Calculations on a neutral Hf vacancy in HfZrCr4 (F-43m) (24-atom cell) with MS2 yield a density of states within about 0.4 eV of the Fermi level of 1.149 states/eV per atom.
With PBEsol, we obtain for a neutral Nb-on-Si antisite defect (site 1 of 3) in C6NbSi3Ta2 (P3m1, no. 156) (36-atom cell) a density of states within about 0.4 eV of the Fermi level of 0.202 states/eV per atom.